First-principles data

Q: What does DFT (r2SCAN) give for Ta2W [P4/mmm]?
A: The theoretical energy gap is 0.00 eV.